Simulation summary

- reaction Mo(C6H6)* → Mo(cyclo[CCHCHCHCHCH])* + H* on Mo(110): harmonic transition-state theory on r2SCAN+rVV10//rev-vdW-DF2 (remark: the same calculation in rev-vdW-DF2 missed its lab check on barriers) log10 of the forward rate constant in s⁻¹ (200 °C) 4.6, log10 of the forward rate constant in s⁻¹ (300 °C) 6.2, log10 of the forward rate constant in s⁻¹ (400 °C) 7.3, log10 of the backward rate constant in s⁻¹ (300 °C, per site at unit coverages) 1.4